First-principles data

tetragonal (P4mm) PbTiO3(001) sandwiched between RuO2-terminated SrRuO3(001) electrodes under short-circuit conditions, 17 cation planes thick, ending in PbO, cubic perovskite SrRuO3 strained to fit the film, abrupt single-domain model, with La in place of all the outermost cations at its top interface, polarized away from the top interface, reached by spontaneous reversal from the opposite polarity | PBEsol with a finer k-mesh on r2SCAN+rVV10 geometries (remark: the same calculation in HSE06 missed its lab check; sensitive to spin; carriers spilled into the film in r2SCAN+rVV10, so barriers and fields reflect a pinned band edge, not the interface) | electron barrier (interface that the polarization points away from) 0.52 eV | electron barrier (interface that the polarization points toward) -0.06 eV | hole barrier (interface that the polarization points away from) 1.14 eV | hole barrier (interface that the polarization points toward) 1.72 eV
a shorted capacitor of tetragonal (P4mm) PbTiO3 (001) between Ir(001) electrodes, 16 cation planes thick, ending in TiO2 below and PbO above, fcc Ir strained to fit the film, abrupt single-domain model, polarized toward the top interface | TASK on r2SCAN+rVV10 geometries (remark: the same calculation in HSE06 missed its lab check) | electron barrier (interface that the polarization points away from) 0.93 eV | electron barrier (interface that the polarization points toward) 1.16 eV | hole barrier (interface that the polarization points away from) 1.64 eV | hole barrier (interface that the polarization points toward) 1.41 eV
short-circuited TiN(111)/Hf0.5Zr0.5O2(001)/TiN(111) capacitor with a polar Pca2_1 film and Ti-terminated electrodes, 8 cation planes thick, ordered alloy, rock-salt TiN strained to fit the film, single domain, polarization counted from cubic fluorite, with Al in place of all the outermost cations and 1/2 O removed for each outermost cation at its top interface, polarized away from the top interface | PBEsol with a finer k-mesh on r2SCAN+rVV10 geometries (remark: the same calculation in HSE06 missed its lab check; the film became distorted at an interface) | electron barrier (interface that the polarization points away from) 1.37 eV | electron barrier (interface that the polarization points toward) 0.28 eV | hole barrier (interface that the polarization points away from) 2.65 eV | hole barrier (interface that the polarization points toward) 3.74 eV
shorted MIM capacitor with a wurtzite Al0.67Sc0.33N(0001) dielectric and Mo(110) electrodes, 8 cation planes thick, ordered alloy with zigzag chains of the rarer cation, bcc Mo strained to fit the film, single domain, with 1/3 F added for each outermost cation at its top interface, polarized toward the top interface | RPBE on r2SCAN+rVV10 geometries (remark: the same calculation in HSE06 missed its lab check) | electron barrier (interface that the polarization points away from) 0.87 eV | electron barrier (interface that the polarization points toward) 1.22 eV | hole barrier (interface that the polarization points away from) 2.11 eV | hole barrier (interface that the polarization points toward) 1.76 eV